Simulation summary

formula; space group; system; method; result
BaAgI3; C2/m; -; MACE-MPA-0 (machine-learned potential); formation energy per atom -1.30 eV atom⁻¹
hexagonal TaNi7; #187; palladium-for-nickel substitution (PdNi) (site 1 of 3), sublattice concentration 1/21; PBEsol; DOS near E_F (about ±0.4 eV) 1.400 states/eV per atom